First-principles data

| compound | system | theory | remark | result |
|---|---|---|---|---|
| GaP (F-43m) with Zn on 6.25% of the Ga sites (1.5×10²¹ cm⁻³) | periodic array of neutral dopants, at the undoped r2SCAN lattice, no spin-orbit coupling | HSE06 on r2SCAN geometries | not checked against measurements | ratio of free-hole concentration to dopant concentration 1; calculated intrinsic band gap of the host material 2.263 eV |
| Sb-site-doped InSb (F-43m) with 4.5×10²⁰ C atoms per cm³ (3.12% of that sublattice) | non-SOC calculation, ordered array of charge-neutral dopants, undoped r2SCAN+rVV10 cell parameters | TASK on r2SCAN geometries | not checked against measurements | ratio of free-hole concentration to dopant concentration 1 |
| Sb-site-doped AlSb (F-43m) with 2.7×10²⁰ C atoms per cm³ (1.56% of that sublattice) | non-SOC calculation, ordered array of charge-neutral dopants, undoped r2SCAN+rVV10 cell parameters | r²SCAN | not checked against measurements | ratio of free-hole concentration to dopant concentration 1 |
| InAlP2 (P-4m2) doped with magnesium to 6.8×10²⁰ cm⁻³ (6.25% of the indium sites) | neutral dopants arranged periodically in an ordered alloy, fixed undoped r2SCAN cell, without spin-orbit interaction | HSE06 on r2SCAN geometries | not checked against measurements | ratio of free-hole concentration to dopant concentration 1; calculated intrinsic band gap of the host material 2.267 eV |
| GaAlAs2:Be (P-4m2, 12.5% of Ga sites, [Be] = 1.4×10²¹ cm⁻³) | neutral dopants arranged periodically in an ordered alloy, fixed undoped r2SCAN cell, without spin-orbit interaction | r²SCAN | not checked against measurements | ratio of free-hole concentration to dopant concentration 1 |
| Al-site-doped AlP (F-43m) with 7.6×10²⁰ Mg atoms per cm³ (3.12% of that sublattice) | neutral dopants arranged periodically, fixed undoped r2SCAN cell, without spin-orbit interaction | r²SCAN | not checked against measurements | ratio of free-hole concentration to dopant concentration 1 |
| InAlP2:Mg (P-4m2, 12.5% of In sites, [Mg] = 1.4×10²¹ cm⁻³) | neutral dopants arranged periodically in an ordered alloy, fixed undoped r2SCAN cell, without spin-orbit interaction | HSE06 on r2SCAN geometries | not checked against measurements | ratio of free-hole concentration to dopant concentration 1; calculated intrinsic band gap of the host material 2.266 eV |
| bulk InAs (F-43m) in which Sn substitutes for 6.25% of the As (N_Sn = 1.1×10²¹ cm⁻³) | non-SOC calculation, ordered array of charge-neutral dopants, undoped r2SCAN+rVV10 cell parameters | HSE06 on r2SCAN geometries | not checked against measurements | ratio of free-hole concentration to dopant concentration 1; calculated intrinsic band gap of the host material 0.377 eV |